{"compound": "Li2TiWN4", "space_group": "Pc, no. 7", "method": "DFT (r2SCAN)", "calculated least direct gap [eV]": 2.93}
{"compound": "Sr4SiBi4", "space_group": "P-43n, no. 218", "method": "hybrid DFT (HSE06)", "calculated least direct gap [eV]": 0.71}
{"compound": "rock-salt zirconium carbide", "method": "DFT-PBEsol", "bulk modulus [GPa]": 237, "experiment": "bulk modulus 223.1 GPa"}
{"compound": "NaBa8Sb7O24", "space_group": "I-4m2, no. 119", "method": "r2SCAN+rVV10", "static permittivity behind the polarons": 37.3, "mean energy of the longitudinal polar phonons [meV]": 48}
{"compound": "ZnSiO3", "space_group": "P21", "method": "DD-RSH-CAM with spin-orbit coupling", "calculated excess of the least direct gap over the band gap by DD-RSH-CAM [eV]": 0.05}
{"compound": "platinum diselenide", "space_group": "R-3m, no. 166", "method": "an optimally tuned hybrid (PBE-based)", "tuned share of exact exchange at short range [%]": 19.5, "spread of the Wannier function that it's tuned on [Å²]": 2.85}
{"compound": "Sc2GeSiO2(100) surface", "space_group": "P-4m2, no. 115", "method": "DFT (r2SCAN)", "surface energy [J/m²]": 1.1}
{"compound": "Ti2VMoC4", "space_group": "R-3m", "method": "DFT (r2SCAN)", "density [g/cm³]": 6.14, "cohesive energy [eV/atom]": 6.90, "states at Fermi level [per eV per atom]": 0.409}
{"compound": "Al2Zr5O13", "space_group": "P2/m, no. 10", "method": "r2SCANh", "calculated least direct gap [eV]": 4.79, "calculated band gap with spin-orbit coupling [eV]": 4.76, "density [g/cm³]": 3.37, "energy above competing phases [meV/atom]": 284}
{"compound": "layered perovskite lanthanum dititanate", "space_group": "P21, no. 4", "system": "temperature: 300", "method": "r2SCAN+U", "lattice thermal conductivity along c at 300 K by the Boltzmann equation in r2SCAN+U [W/(m K)]": 1.23}
{"compound": "In4BiTe2", "space_group": "I41/amd, no. 141", "method": "r2SCAN+rVV10", "density [g/cm³]": 6.77, "energy above competing phases [meV/atom]": 124, "cohesive energy [eV/atom]": 2.73, "states at Fermi level [per eV per atom]": 0.43}
{"compound": "CsRbAgIn3Te6", "space_group": "C2/c, no. 15", "system": "temperature: 300", "method": "DFT (r2SCAN)", "lattice thermal conductivity along c at 300 K by the Boltzmann equation in r2SCAN [W/(m K)]": 0.18}
{"compound": "La9Bi7O16Se8", "space_group": "Amm2, no. 38", "method": "hybrid DFT (HSE06)", "calculated band gap [eV]": 2.8}
{"compound": "Ta2Cr4Si5", "space_group": "Ibam, no. 72", "method": "DFT (r2SCAN)", "bulk modulus [GPa]": 175}
{"compound": "Ta8MoGa2Sn", "space_group": "P42/mmc", "system": "(110) surface", "method": "DFT (r2SCAN)", "surface energy [J/m²]": 2.2}
{"compound": "ErNiZnSi2", "space_group": "I-4m2, no. 119", "method": "DFT (r2SCAN)", "resistivity at 300 K of a square wire 8 nm wide in r2SCAN [μΩ cm]": 36.4}
{"compound": "ReTeSe(311) surface", "space_group": "F-43m, no. 216", "method": "r2SCAN+rVV10", "remark": "may be polar", "surface energy [J/m²]": 1.0}
{"compound": "CaLaAs2", "space_group": "P4/mmm, no. 123", "method": "r2SCAN+rVV10", "formation energy [eV per atom]": -1.4}
{"compound": "Ca2WO5", "space_group": "P21", "method": "r2SCAN+U", "volume [Å³ per atom]": 13}
{"compound": "SnTe2S8O18F6", "space_group": "P-1, no. 2", "method": "HSE06+D3", "volume [Å³ per atom]": 17}
{"compound": "AgSe", "space_group": "Pa-3, no. 205", "method": "hybrid DFT (HSE06)", "calculated band gap [eV]": 1.9}
{"compound": "PaOs2", "space_group": "Fd-3m, no. 227", "method": "DFT (r2SCAN)", "bulk modulus [GPa]": 258}
{"compound": "GaAlSi2Se2", "space_group": "P-3m1", "method": "r2SCAN+D4", "volume [Å³ per atom]": 23}
{"compound": "Na4Sn2Sb2IBr", "space_group": "R3m, no. 160", "system": "temperature: 300", "method": "Boltzmann equation in r2SCAN+rVV10", "mean lattice thermal conductivity at 300 K by the Boltzmann equation in r2SCAN [W/(m K)]": 0.98, "lattice thermal conductivity in its worst direction at 300 K by the Boltzmann equation in r2SCAN [W/(m K)]": 0.58, "ratio of the best direction's lattice thermal conductivity to the worst's at 300 K by the Boltzmann equation in r2SCAN": 2.04, "mean width of the phonons, as a share of their frequency, at 300 K by the Boltzmann equation in r2SCAN [%]": 6.06, "share of the lattice thermal conductivity that is tunnelling between modes at 300 K by the Boltzmann equation in r2SCAN [%]": 13.98}